Compound	Space group	Theory	Result
Y2Rh2Ge	C2/c	r2SCAN meta-GGA	nearest-neighbour Rh–Ge distance 2.54 Å; nearest-neighbour Y–Rh distance 2.84 Å
Cu₃PtZr₄	Pmm2	r2SCAN meta-GGA	Cu–Cu nearest-neighbor distance 2.60 Å; nearest-neighbour Pt–Cu distance 2.68 Å; nearest-neighbour Zr–Cu distance 2.76 Å; nearest-neighbour Zr–Pt distance 2.76 Å
Ag₂Br₂F	Pnma	r2SCAN meta-GGA	nearest-neighbour Ag–F distance 2.17 Å; nearest-neighbour Ag–Br distance 2.61 Å
Pu₂AcCs₃Te₆	C2/m	r²SCAN+rVV10	nearest-neighbour Pu–Te distance 3.18 Å; nearest-neighbour Ac–Te distance 3.31 Å; nearest-neighbour Cs–Te distance 3.75 Å
TaCs₂SI₅	I4mm	r²SCAN+rVV10	nearest-neighbour Ta–S distance 2.18 Å; nearest-neighbour Ta–I distance 2.79 Å; nearest-neighbour Cs–I distance 3.99 Å
C₃H₆BiN₉O	P2₁/c	r²SCAN+rVV10	nearest-neighbour C–H distance 1.09 Å; N–N nearest-neighbor distance 1.14 Å; nearest-neighbour C–O distance 1.23 Å; nearest-neighbour Bi–N distance 2.41 Å
Sr2NiCu3Sn4	P-4m2	r2SCAN meta-GGA	nearest-neighbour Cu–Sn distance 2.58 Å; nearest-neighbour Ni–Sn distance 2.58 Å; nearest-neighbour Sr–Ni distance 3.41 Å
Ru₂MnV₅	I4/mmm	r2SCAN meta-GGA	nearest-neighbour V–Mn distance 2.54 Å; V–V nearest-neighbor distance 2.54 Å; nearest-neighbour V–Ru distance 2.58 Å
LaBaAs₂S₆	P2₁/c	r²SCAN+rVV10	S–S nearest-neighbor distance 2.12 Å; nearest-neighbour As–S distance 2.23 Å; nearest-neighbour La–S distance 2.89 Å; nearest-neighbour Ba–S distance 3.15 Å
CuCrVS4	Imma	r2SCAN meta-GGA	nearest-neighbour Cu–S distance 2.24 Å; nearest-neighbour Cr–S distance 2.39 Å; nearest-neighbour V–S distance 2.40 Å
LaMgAgAl	F-43m	r2SCAN meta-GGA	nearest-neighbour La–Ag distance 3.12 Å; nearest-neighbour La–Al distance 3.12 Å; nearest-neighbour Mg–Ag distance 3.12 Å
BaSc2O4	Cmcm	r2SCAN meta-GGA	nearest-neighbour Sc–O distance 2.06 Å; nearest-neighbour Ba–O distance 2.61 Å
Ga₄Au₄Y₃	Immm	r2SCAN meta-GGA	nearest-neighbour Au–Ga distance 2.53 Å; nearest-neighbour Y–Au distance 3.12 Å
Ce5ThN6	C2/m	r2SCAN meta-GGA	nearest-neighbour Th–N distance 2.53 Å; nearest-neighbour Ce–N distance 2.55 Å
BeLi₂SiS₄	I4̄	r2SCAN meta-GGA	nearest-neighbour Be–S distance 2.12 Å; nearest-neighbour Si–S distance 2.13 Å; nearest-neighbour Li–S distance 2.42 Å
Ga₂Co₄Nb₃	P3̄m1	r2SCAN meta-GGA	nearest-neighbour Co–Ga distance 2.52 Å; nearest-neighbour Nb–Co distance 2.53 Å
Os₃Ca₂B₅	C2	r2SCAN meta-GGA	B–B nearest-neighbor distance 1.66 Å; nearest-neighbour Os–B distance 1.95 Å; nearest-neighbour Ca–B distance 2.70 Å
ZrAt₂Cl	Cmcm	r²SCAN+rVV10	nearest-neighbour Zr–Cl distance 2.54 Å; nearest-neighbour Zr–At distance 3.01 Å
Ag₈SeF₆	R3̄	r2SCAN meta-GGA	nearest-neighbour Ag–F distance 2.19 Å; nearest-neighbour Ag–Se distance 2.56 Å
Li2PaIrO6	R-3	r2SCAN meta-GGA	nearest-neighbour Ir–O distance 1.96 Å; nearest-neighbour Li–O distance 1.96 Å; nearest-neighbour Pa–O distance 2.18 Å
MgCo2(PO4)2	C2/c	r²SCAN+U	nearest-neighbour P–O distance 1.49 Å; nearest-neighbour Co–O distance 1.93 Å; nearest-neighbour Mg–O distance 1.98 Å
NiCoTi₂	P4/mmm	r2SCAN meta-GGA	nearest-neighbour Ti–Co distance 2.58 Å; nearest-neighbour Ti–Ni distance 2.59 Å
Ni₉Ti₂Hf	P4/mmm	r2SCAN meta-GGA	Ni–Ni nearest-neighbor distance 2.52 Å; nearest-neighbour Ti–Ni distance 2.52 Å; nearest-neighbour Hf–Ni distance 2.56 Å
PtNi₄Mn	F4̄3m	r2SCAN meta-GGA	Ni–Ni nearest-neighbor distance 2.32 Å; nearest-neighbour Ni–Pt distance 2.73 Å; nearest-neighbour Mn–Ni distance 2.74 Å
Rh3Zn	C2/m	r2SCAN meta-GGA	Rh–Rh nearest-neighbor distance 2.66 Å; nearest-neighbour Rh–Zn distance 2.67 Å
MgAg4Zn2	I4/mmm	r2SCAN meta-GGA	Zn–Zn nearest-neighbor distance 2.64 Å; Ag–Ag nearest-neighbor distance 2.76 Å; nearest-neighbour Mg–Ag distance 2.83 Å
Ca2AuAs	Fm-3m	r2SCAN meta-GGA	nearest-neighbour Ca–As distance 3.13 Å; nearest-neighbour Ca–Au distance 3.13 Å
YFeCrO5	P21/c	r²SCAN+U	nearest-neighbour Cr–O distance 1.85 Å; nearest-neighbour Fe–O distance 1.87 Å; nearest-neighbour Y–O distance 2.30 Å
Zr3NiPt2ZnIn2	Amm2	r2SCAN meta-GGA	nearest-neighbour Ni–Zn distance 2.47 Å; nearest-neighbour Ni–In distance 2.61 Å; nearest-neighbour Pt–Zn distance 2.73 Å; nearest-neighbour Zr–Ni distance 2.78 Å; nearest-neighbour Zr–Pt distance 2.78 Å
Tl3NpSn2S6	C2/m	r²SCAN+rVV10	nearest-neighbour Np–S distance 2.69 Å; nearest-neighbour Sn–S distance 2.79 Å; nearest-neighbour Tl–S distance 3.17 Å
IrTm₃	Pnma	r2SCAN meta-GGA	nearest-neighbour Tm–Ir distance 2.70 Å
C13H12N4O2	P-1	r²SCAN+rVV10	nearest-neighbour H–N distance 1.01 Å; nearest-neighbour C–H distance 1.08 Å; nearest-neighbour C–N distance 1.16 Å; nearest-neighbour C–O distance 1.23 Å; C–C nearest-neighbor distance 1.38 Å